r²SCAN+rVV10 with PBEsol's Born charges and ε∞ gives CaHfO3 with the perovskite structure (single-domain P21/m film, (001) orientation, biaxial strain of +3%, a ≤ b in pseudocubic notation, fixed cell at 0 K) (remark: not checked against measurements) an out-of-plane εr between E = −1 and +1 MV/cm of 21.5, an induced polarization along the film normal at E = 1 MV/cm of 1.81 μC/cm² and an out-of-plane Wst at 1 MV/cm of 0.91 J/cm³.
r2SCAN predicts that O-site P (P_O) in ZnInGaO4 in R3m (ordered configuration, O site with Ga_3Zn_1 coordination, +1 charge state, with off-site relaxation of P) has a closest P···O contact distance among O atoms adjacent to P or to its site before relaxation of 1.66 angstrom, a P–O stretching force constant for the nearest O among the neighbors of P and of its initial site of 19.3 eV/Å², a closest P···Ga contact distance among Ga atoms adjacent to P or to its site before relaxation of 2.15 angstrom, a P–Ga stretching force constant for the nearest Ga among the neighbors of P and of its initial site of 16.2 eV/Å², a distance r(P–Ga) for the 2nd to 3rd nearest of the Ga atoms adjacent to P or to its site before relaxation of 2.29 angstrom and a P–Ga bond-stretching force constant k (2nd–3rd closest Ga among the neighbours of P and of its original site) of 9.7 eV/Å².
LAK + Boltzmann transport with a constant mean free path predicts that YNi4As2 in P42/mnm (r²SCAN geometry) (remark: the same calculation in r2SCAN missed its lab check; a component's sign depends on the scattering that is assumed) has a low-field ordinary Hall constant at 295 K for a field applied along the a direction (positive if hole-like) of -1.00 ×10⁻¹⁰ m³/C, an initial slope dρ_H/dB of the ordinary Hall resistivity at 295 K for B ∥ c (negative if electron-like) of 3.15 ×10⁻¹⁰ m³/C and a directionally averaged low-field Hall coefficient R0 at T = 295 K of 0.380 ×10⁻¹⁰ m³/C.
detailed balance with unit sticking on rev-vdW-DF2 predicts that adsorbed BH2Cl on Ru(0001) (remark: this method missed its lab check on binding energies) has a log10 k_des (s⁻¹) at 200 °C of -10.7, a log10 k_des (s⁻¹) at 300 °C of -5.8 and a log10 k_des (s⁻¹) at 400 °C of -2.4.
HSE06 on r²SCAN geometries predicts that a Zn atom (bonded to 5 O at 1.92 to 2.25 Å) in amorphous indium gallium zinc oxide with an atomic ratio of In:Ga:Zn = 4:2:3 (undefected host, quenched structure no. 6) (remark: such values missed their lab check; a learned potential made the glass) has a ⁶⁷Zn NQCC (C_Q) of -17.5 MHz.
dielectric-dependent range-separated hybrid r²SCAN gives Mg_Sn defect in a free-standing 1T-SnS2 monolayer (remark: such values missed their lab check) a charge-state transition level (0/2-) referenced to the VBM of 2.28 eV, a charge-state transition level (0/2-) under the CBM of 1.30 eV and a vacuum-aligned ε(0/-2) of -5.74 eV.
RPBE//r²SCAN+rVV10 gives the reaction O-H* + SiH(NMe2)3 → O-SiH(NMe2)2* + HNMe2 (first ligand exchange) on hydroxylated α-Al2O3 substrate, (0001) face, bridging OH site density 15.3 nm⁻² (cell cross-section 1.37 nm² parallel to the surface) (remark: not checked against measurements; a more strongly bound state lies off this path) an adsorption energy of the reactant before it reacts (negative values mean binding) of 0.37 eV.
r2SCAN predicts that an O atom (bonded to 1 In and 2 Ga; 3.34 Å from the defect) at interstitial H (charge -1; as a hydroxyl; nearest metals Zn at 2.4 Å, In at 2.7 Å, Ga at 2.7 Å, Zn at 2.7 Å and In at 2.8 Å) in amorphous indium gallium zinc oxide with an atomic ratio of In:Ga:Zn = 1:3:2 (remark: not checked against measurements; a learned potential made the glass; metals trap two of the electrons, and in HSE06 such forms are almost never as stable as charge +1; includes a lasting rearrangement of the glass; without the cell's charged background, about 0.2 eV higher per unit of positive charge; with the core hole its sign may differ) has an O 1s binding energy shift in the initial-state approximation, relative to the O mean in the pristine film of 0.44 eV and a ΔEB(O 1s, initial state) with respect to the same site in the defect-free cell of -0.17 eV.